Calculated properties

According to transition-state theory on rev-vdW-DF2//r2SCAN+rVV10 (no better than guessing on published processes), the initial uptake of MoCl5 with no inhibitor on bare Mo(110) vs. amorphous Si3N4 (4.3 nm⁻² NH2, 4.3 nm⁻² NH) (precursor partial pressure 10 Pa) (remark: this method missed its lab check on sticking probabilities; first steps on ideal surfaces, not a film's selectivity; one patch of a glass that a learned potential made; the slab has a lower form; this approach missed its lab check on selectivity; uptake on Mo(110) may be too high; uptake on Si3N4 may be too high) has an orders of magnitude by which uptake on Mo(110) is faster than on Si3N4 at 250 °C of 0.0 and an orders of magnitude by which uptake on Mo(110) is faster than on Si3N4 at 400 °C of 0.5.